DFT results

[r2SCAN] NbAg₃ intermetallic in Fm3̄m, No. 225: density ρ = 10.01 g/cm³, mean nearest-neighbour (NN) spacing = 2.821 Å, lattice constant a = 6.515 Å, ⟨d⟩ from the Ag site to its 12 NNs = 2.966 Å
[PBEsol] Fe₄Ni₅Pt intermetallic in Amm2, No. 38: density ρ = 10.52 g/cm³, mean nearest-neighbour (NN) spacing = 2.481 Å, lattice constant a = 3.553 Å, b-axis lattice constant = 3.552 Å, unit cell dimension c = 17.80 Å, ⟨d⟩ from the Fe site to its 12 NNs = 2.505 Å
[r2SCAN] La2NiCdO6 in R-3: density ρ = 7.139 g/cm³, mean nearest-neighbour (NN) spacing = 2.022 Å, lattice constant a = 5.757 Å, unit cell dimension c = 13.25 Å, ⟨d⟩ from the Cd site to its 6 NNs = 2.230 Å
[r2SCAN+D3(BJ)] Cu₂VSeO₃ in Cm, No. 8: density ρ = 5.045 g/cm³, mean nearest-neighbour (NN) spacing = 1.859 Å, lattice constant a = 6.416 Å, b-axis lattice constant = 6.911 Å, unit cell dimension c = 4.530 Å, lattice parameter β (conventional cell) = 91.87 deg
[r2SCAN] ScPt₂Cd intermetallic in Fm3̄m, No. 225: density ρ = 13.05 g/cm³, mean nearest-neighbour (NN) spacing = 2.828 Å, lattice constant a = 6.531 Å, ⟨d⟩ from the Pt site to its 8 NNs = 2.828 Å
[r2SCAN] In₃Ga₄SbAs₆ in Cm, No. 8: density ρ = 5.456 g/cm³, mean nearest-neighbour (NN) spacing = 2.515 Å, lattice constant a = 18.34 Å, b-axis lattice constant = 4.179 Å, unit cell dimension c = 10.23 Å, lattice parameter β (conventional cell) = 111.9 deg
[PBEsol] gallium aluminum telluride (Ga₂AlTe₄) in C2, No. 5 (remark: doubtful: the cells may differ in a second way, such as a distortion that only some of them made, so their differences needn't come from the stated change): density ρ = 5.293 g/cm³, mean nearest-neighbour (NN) spacing = 2.659 Å
[r2SCAN] barium calcium arsenide (Ba₂CaAs₂) in Cmc2₁, No. 36: density ρ = 4.275 g/cm³, mean nearest-neighbour (NN) spacing = 3.067 Å, lattice constant a = 4.774 Å, b-axis lattice constant = 18.08 Å, unit cell dimension c = 8.364 Å, ⟨d⟩ from the Ca site to its 4 NNs = 2.944 Å
[r2SCAN] Pb2SeTe in P-3m1: density ρ = 6.500 g/cm³, mean nearest-neighbour (NN) spacing = 3.076 Å, lattice constant a = 5.352 Å, unit cell dimension c = 25.58 Å, ⟨d⟩ from the Pb site to its 4 NNs = 3.102 Å
[r2SCAN] TiCo7 in P-6m2 (remark: doubtful): density ρ = 8.586 g/cm³, mean nearest-neighbour (NN) spacing = 2.465 Å, lattice constant a = 5.015 Å, unit cell dimension c = 4.089 Å, ⟨d⟩ from the Co site to its 12 NNs = 2.504 Å
[r2SCAN] BaAlBr6 in Fm-3m: density ρ = 2.951 g/cm³, mean nearest-neighbour (NN) spacing = 2.565 Å, lattice constant a = 11.32 Å, ⟨d⟩ from the Ba site to its 6 NNs = 3.181 Å
[r2SCAN] Nb₅MnRh₄ intermetallic in P4/mmm, No. 123: density ρ = 10.04 g/cm³, mean nearest-neighbour (NN) spacing = 2.727 Å, lattice constant a = 2.900 Å, unit cell dimension c = 18.32 Å, ⟨d⟩ from the Nb site to its 14 NNs = 2.924 Å
[r2SCAN+D3(BJ)] SnTiPtSe6 in P-31m: density ρ = 6.569 g/cm³, mean nearest-neighbour (NN) spacing = 2.563 Å, lattice constant a = 6.433 Å, unit cell dimension c = 11.79 Å
[HSE06+D3] WSSe in P3m1, No. 156, ordered, space group P3m1, 20% unlike pairs: density ρ = 8.539 g/cm³, mean nearest-neighbour (NN) spacing = 2.435 Å, lattice constant a = 3.205 Å, unit cell dimension c = 19.34 Å
[PBEsol] LaFeO3 in Pm-3m: density ρ = 7.314 g/cm³, mean nearest-neighbour (NN) spacing = 2.060 Å, lattice constant a = 3.806 Å, ⟨d⟩ from the Fe site to its 6 NNs = 1.903 Å [experimental value: LaFeO3 (orthorhombic, Pnma): density = 6.63 g/cm³]
[r2SCAN] lanthanum lutetium arsenide (LaLu₃As₄) in Cmmm, No. 65: density ρ = 8.105 g/cm³, mean nearest-neighbour (NN) spacing = 2.873 Å, lattice constant a = 8.230 Å, b-axis lattice constant = 11.64 Å, unit cell dimension c = 4.121 Å, ⟨d⟩ from the Lu site to its 6 NNs = 2.887 Å
[HSE06] HgCd₂SSe₂ in Imm2, No. 44: density ρ = 6.096 g/cm³, mean nearest-neighbour (NN) spacing = 2.612 Å, lattice constant a = 4.295 Å, b-axis lattice constant = 4.294 Å, unit cell dimension c = 18.18 Å, ⟨d⟩ from the Hg site to its 4 NNs = 2.623 Å
[r2SCAN] Zr2Si in P63/mmc: density ρ = 6.151 g/cm³, mean nearest-neighbour (NN) spacing = 2.797 Å, lattice constant a = 4.792 Å, unit cell dimension c = 5.716 Å, minimum pair distance r_min around Zr sites = 2.767 Å [experimental value: Zr2Si (Al2Cu type, I4/mcm): density = 6.04 g/cm³]
[r2SCAN] SrScS2 in P4/mmm: density ρ = 3.643 g/cm³, mean nearest-neighbour (NN) spacing = 2.815 Å
[r2SCAN+rVV10] Zr₃PtS₆Se₂ in C2/m, No. 12: density ρ = 5.074 g/cm³, mean nearest-neighbour (NN) spacing = 2.520 Å, lattice constant a = 24.05 Å, b-axis lattice constant = 3.673 Å, unit cell dimension c = 6.263 Å, lattice parameter β (conventional cell) = 104.4 deg
[r2SCAN+rVV10] tin manganese telluride (Sn₂MnTe₄) in R3̄m, No. 166: density ρ = 6.319 g/cm³, mean nearest-neighbour (NN) spacing = 2.886 Å, lattice constant a = 4.153 Å, unit cell dimension c = 42.37 Å, ⟨d⟩ from the Sn site to its 3 NNs = 2.922 Å
[r2SCAN+D3(BJ)] ZrPoTe in P63mc: density ρ = 7.309 g/cm³, mean nearest-neighbour (NN) spacing = 2.929 Å, lattice constant a = 4.010 Å, unit cell dimension c = 13.96 Å, ⟨d⟩ from the Po site to its 3 NNs = 3.004 Å
[r2SCAN] B2 rhodium aluminide, (110) biaxial strain, ε = -2%: density ρ = 8.383 g/cm³, mean nearest-neighbour (NN) spacing = 2.527 Å, shortest Al–neighbor distance in the first coordination shell = 2.527 Å, maximum distance from Al to its first-shell neighbors = 2.587 Å, out-of-plane strain normal to (110) = 1.470 % [experimental value: unstrained RhAl (Pm-3m): density = 8.1 g/cm³ (X-ray)]
[r2SCAN] NbNiMo₄ intermetallic in Cmmm, No. 65: density ρ = 9.683 g/cm³, mean nearest-neighbour (NN) spacing = 2.667 Å, lattice constant a = 4.480 Å, b-axis lattice constant = 9.316 Å, unit cell dimension c = 4.400 Å, ⟨d⟩ from the Ni site to its 8 NNs = 2.736 Å